Simulation summary

| Formula | Space group | Case | measured | Method | Remark | Computed band gap [eV] |
|---|---|---|---|---|---|---|
| Cl₆CsTaTl | P3m1, #156 | - | - | MS2 | - | 0.0 |
| Au₂Cu₃ | R3̄m, #166 | - | - | HSE12 | - | 0.0 |
| SbSe2 | C2/m | - | - | HSE06+D3 | - | 1.3 |
| SSbSc₂ (112̄0) | R3m, #160 | 3.7 Å film | - | HSE06 | - | 0.0 |
| AlSb | P42/mnm | (100) surface, 7.5 Å film | bulk AlSb (F-43m): band gap 1.6 eV (300 K) | GGA-PBEsol | doubtful: the gap is so narrow that the bands may be crossed or inverted | 0.1 |
| LiBa2RuO6 | Fm-3m | (110) surface, 5.6 Å film | - | HISS | - | 1.7 |
| Ir₅Mn | - | slab model of the (010) surface, about 11 Å thick | - | vdW-DF-cx | - | 0.0 |
| Ba₂MoO₆Y (110) | Fm3̄m, #225 | 5.9 Å film | - | BEEF-vdW | - | 0.0 |
| Cl₂HfSTe | Cm, #8 | - | - | B1WC | - | 1.3 |
| NbPdZn₂ | P4/mmm, #123 | - | - | HSE06 | - | 0.0 |
| SrMnIrP2 | I-4m2 | (100) surface, 3.9 Å film | - | GGA-PBEsol | - | 0.0 |
| LiInSe2 | R-3m | (11-20) surface, 11.7 Å film | bulk LiInSe2 (orthorhombic, Pna21): band gap 2.86 eV (direct) | HISS | - | 2.4 |